DFT results

[r²SCAN] monoclinic KCd2InTe3Se (Cm): mean Se–neighbor distance (3 nearest neighbors) = 2.670 Å, mean Te–neighbor distance (3 nearest neighbors) = 2.857 Å